Computed values

formula  space group  system  functional  static relative permittivity
MgCN2  R-3m  +0.75% shear strain between [11-20] and [1-100]  GGA-PBEsol  8.5
Na4OCl2  I4/mmm  -  GGA-PBEsol  14.2